First-principles data

With LAK on r2SCAN geometries, we obtain for an O atom (bonded to 3 Ga and 1 Zn; 3.61 Å from the defect) at an O vacancy holding one H (charge +1; as H on metal; the missing O was bonded to 2 In and 1 Ga; nearest metals Ga at 1.8 Å, In at 2.3 Å, In at 2.4 Å, Ga at 3.3 Å and Zn at 3.4 Å) in InGaZnO<sub>4</sub> (amorphous, low density, 4.75 g/cm³) (remark: such values missed their lab check; a learned potential made the glass) a nuclear quadrupole coupling constant C_Q of ¹⁷O of -1.71 MHz.
With HISS, we obtain for P incorporated on the Al sublattice in sapphire (aluminum oxide) (net spin 1 μB at charge +1 and 0 μB at charge 0) (remark: one charge is never the lowest (negative U)) a configuration-coordinate difference ΔQ between the q = +1 and q = 0 equilibrium geometries of 1.70 amu^½ Å and a maximum ionic displacement between the +1 and 0 charge states of 0.15 angstrom.
With RPBE-D3//r2SCAN+rVV10, we obtain for GaEt3 adsorbed on bare α-quartz SiO2(0001), closed by siloxane bridges (coverage 0.70 per nm², intact) (remark: not checked against measurements) an energy of adsorption, negative when adsorption is favorable of -0.64 eV.
With harmonic transition-state theory on rev-vdW-DF2, we obtain for the reaction Ru(EtCp)(dmpd)* → Ru(dmpd)* + (EtCp)* on Ru(0001) (dmpd: 2,4-dimethylpentadienyl) (remark: this method missed its lab check on barriers; an adsorbed state has a lower form, perhaps behind a barrier; a lower path, on which other bonds change too, may exist; DFT didn't follow the whole path; the saddle is mainly another motion than the bond's breaking) a log10 k<sub>f</sub>(200 °C) in s⁻¹ of 3.2, a log10 k<sub>f</sub>(300 °C) in s⁻¹ of 4.7 and a log10 k<sub>f</sub>(400 °C) in s⁻¹ of 5.8.
Calculations on an isolated slab with 8 metal-atom layers built from bulk P42/nmc ZrO<sub>2</sub> in the (110) orientation (indexed on a 3.6 × 3.6 × 5.2 Å cell, bare) with r2SCAN+rVV10 (remark: not checked against measurements; it may have no barrier to the lower form; only metastable) yield a specific surface energy (mean of both faces) of 2.0 J/m², an E<sub>rel</sub> (reference: bulk monoclinic P21/c) of 482.0 meV per cation, a relative energy (vs. this slab's lowest-energy structure found) of 58 meV per cation and an absolute value of the vacuum-level discontinuity across the film of 0.02 eV.
With r2SCAN, we obtain for a near-interface Ga dangling bond backed by three N, SiO<sub>2</sub> on GaN(1-100) (0.6 Å into the GaN from interface 1, Fermi level at the VBM of GaN, against H2 molecules) (remark: one site in one model; not checked against measurements) an E<sub>f</sub> from the H-passivated site, q = +1 of -1.15 eV, an E<sub>f</sub> from the H-passivated site, q = 0 of 1.02 eV and an E<sub>f</sub> from the H-passivated site, q = -1 of 4.15 eV.
With r2SCAN+rVV10//PBE0-D3(BJ), we obtain for the gas-phase reaction (CH3)2NNH2 → CH3NNH2 + CH3 (remark: not checked against measurements) a reaction enthalpy Δ<sub>r</sub>H at T = 298 K of 232.7 kJ/mol.
Calculations on the CH<sub>3</sub>CH<sub>2</sub>CH<sub>2</sub>CH/Ni(111) adsorption system with r2SCAN+rVV10//rev-vdW-DF2 (remark: the same calculation in rev-vdW-DF2 missed its lab check) yield a formation energy relative to CH<sub>4</sub>(g) and H<sub>2</sub>(g) of 2.73 eV.
Calculations on the reaction N-H* + SiMe2Cl2 → N-SiMe2Cl* + HCl (SiMe2Cl2 = dichlorodimethylsilane) on a-Si<sub>3</sub>N<sub>4</sub> surface bearing 4.3 NH<sub>2</sub> groups and 4.3 NH groups per nm² (1.16 nm² cell, gas at 10 Pa) with transition-state theory on rev-vdW-DF2//r2SCAN+rVV10 (remark: this method missed its lab check on sticking probabilities; its edge-sharing tetrahedra may be unusually reactive; one patch of a glass that a learned potential made; other bonds change too; the adsorbed by-product has given its proton to another atom; the slab has a lower form) yield a base-10 logarithm of the reverse rate coefficient in s⁻¹ at 250 °C of 0.4.
Calculations on Pt4 cluster on freestanding monolayer MoS<sub>2</sub> with one in 16 top S atoms missing (lowest form found, unreacted with the surface) with rev-vdW-DF2 (remark: the same calculation in r2SCAN+rVV10 missed its lab check; the program warned about an electronic state) yield an average energy per atom needed to remove all atoms of the cluster from the surface to vacuum as free atoms of 4.57 eV.
With CCSD(T)//ωB97X-D3(BJ), we obtain for the gas-phase dissociative ionization e⁻ + SnCl(NMe2) → Sn(NMe2)⁺ + Cl + 2 e⁻ (remark: not checked against measurements) a thermochemical threshold E<sub>th</sub>(0 K) of 10.41 eV.
Calculations on the reaction Si2H6(g) → SiH3* + SiH3* (dissociative adsorption; SiH3 goes to the Si atom and SiH3 to the Ge atom) at the two atoms of one dimer (bare Si and bare Ge) on H-passivated Si<sub>0.75</sub>Ge<sub>0.25</sub>(001)-2×1, except at the reaction site, pseudomorphic to Si with −1.0% in-plane strain (2.36 nm² cell) with HSE06-D3(BJ)//r2SCAN+rVV10 (remark: not checked against measurements; one random arrangement of the alloy) yield a reactant adsorption energy (negative if bound) of -0.66 eV and a reaction energy from separated reactants to product of -2.59 eV.
Calculations on a 5-atom antimony nucleus on the clean TiN(100) surface (lowest heaped or upright form) with r2SCAN+rVV10 yield a d<sub>min</sub>(Sb-Sb) in the cluster of 2.80 angstrom, a shortest interatomic distance to N in the surface of 2.21 angstrom, a cluster charge by Bader (QTAIM) partitioning of -0.90 e, a net spin magnetisation of the cluster by Hirshfeld partitioning of 0.0 μB and a cluster/support interaction energy with the isolated cluster kept at its adsorbed geometry (positive for attraction) of 5.42 eV.
Calculations on the ligand transfer O* + Hacac → O-H* + acac*, which hands acac to a top Ti atom (originally bonded to 5 O) on clean (101) surface of anatase TiO<sub>2</sub> (1.55 nm² cell) with HSE06-D3(BJ)//r2SCAN+rVV10 (remark: not checked against measurements; a lower path may exist) yield a forward activation barrier starting from the adsorbed reactant of 0.50 eV, an energy of the transition state relative to the isolated reactants of -0.84 eV, a reverse barrier of 0.65 eV and a highest overall barrier between any state and a later state on the energy profile of 0.50 eV.
With HSE06, we obtain for Si incorporated on the Zn sublattice in zinc-blende ZnSe in F-43m (with the pure elements as reservoirs) (remark: not checked against measurements) a formation energy (E<sub>F</sub> = E<sub>g</sub>/2) of 2.14 eV, an equilibrium charge state for a mid-gap Fermi level of 2 e, an energy of formation for net charge +2 with the electron chemical potential at the VBM of -0.28 eV and an energy of formation for net charge 0 with the electron chemical potential at the VBM of 3.35 eV.
With RPBE//rev-vdW-DF2, we obtain for CH2NC adsorbed on Co/Si-terminated CoSi(100) (remark: the same calculation in rev-vdW-DF2 missed its lab check) a formation energy (gas-phase references: CH<sub>4</sub>, NH<sub>3</sub>, H<sub>2</sub>) of 3.99 eV.
Calculations on the C<sub>6</sub>H<sub>6</sub>⁺ + Ru⁻ ion-pair channel in gas-phase electron–Ru(C<sub>6</sub>H<sub>6</sub>) collisions with r2SCAN-D4//ωB97X-D3(BJ) (remark: not checked against measurements; an atom's spin-orbit lowering may be too small) yield a thermochemical threshold E<sub>th</sub>(0 K) of 10.08 eV.
Calculations on the gas-phase reaction In(NEtMe)3 + H2S → In(NEtMe)2(SH) + HNEtMe with transition-state theory on ωB97M-V (remark: not checked against measurements; the reactants first form a complex; the barrier from the reactants' complex may be much higher) yield a decadic logarithm of the rate per molecule (s⁻¹) at T = 200 °C with 100 Pa of the co-reactant of 4.6, a decadic logarithm of the rate per molecule (s⁻¹) at T = 300 °C with 100 Pa of the co-reactant of 4.0 and a decadic logarithm of the rate per molecule (s⁻¹) at T = 400 °C with 100 Pa of the co-reactant of 3.7.
With r2SCAN+rVV10, we obtain for Ge-doped monoclinic Hf<sub>0.5</sub>Zr<sub>0.5</sub>O<sub>2</sub> (P21/c) with 6.25% of cation sites substituted (clamped to the polar phase's (001) plane at +3% biaxial strain, in its own lowest orientation, one quasi-random Hf15Zr15Ge2O64 cell) a cell volume divided by the number of cation sites of 35.13 Å^3 and a mean in-plane stress (tensile positive) of 4.9 GPa.
Calculations on La incorporated on the Al sublattice in B3 aluminum arsenide (neutral) with PBEsol (remark: its small supercell probably lowers the symmetry; from a small supercell, whose images affect the defect strongly) yield an onsite force constant Φ<sub>ii</sub> of the lanthanum atom along any direction of 8.7 eV/Å².
Calculations on N on O's site in amorphous In-Ga-Zn oxide (In:Ga:Zn = 1:1:4) (mean over sites, Fermi level at the conduction band minimum, against ½N2 and ½O2) with HSE06 (remark: a learned potential made the glass; not checked against measurements, and a related check on crystals missed; a single hole may be bound too weakly) yield an E<sub>form</sub>, charge state 0 of 4.65 eV.
Calculations on the Rh(CH<sub>2</sub>CHCH<sub>2</sub>)<sub>2</sub> + O → Rh(CH<sub>2</sub>CHCH<sub>2</sub>)(CH<sub>2</sub>CHCH) + OH reaction with all species adsorbed on Rh(111) with rev-vdW-DF2 yield a d<sub>TS</sub>(C-H), breaking bond of 1.34 angstrom, a TS H···O distance (bond formation) of 1.27 angstrom, a magnitude of the imaginary vibrational wavenumber at the saddle point, slab kept rigid of 1407 cm^-1, a transition-state net Bader charge of the adsorbate of -0.63 e and a ΔE<sub>ZPE</sub>‡ for the forward reaction of -0.16 eV.
With r2SCAN+rVV10, we obtain for a full inhibitor layer of benzaldehyde (bound by benzaldehyde → C7H5O* + ½ H2) on clean Mo(110) surface (1.54 nm² cell, 2.0 molecules per nm²) a diameter of the largest hole left once the weakest-bound molecule is removed of 6.7 angstrom, a covered area fraction (van der Waals spheres) of 0.80, a largest opening diameter of 2.3 angstrom and an average adsorbate height above the surface (to the top atom of each molecule) of 2.9 angstrom.
With r2SCAN-D4//ωB97X-D3(BJ), we obtain for the gas-phase dissociative ionization e⁻ + NiCl(NH2) → NiCl + NH2⁺ + 2 e⁻ (remark: not checked against measurements) a thermochemical threshold E<sub>th</sub>(0 K) of 14.52 eV.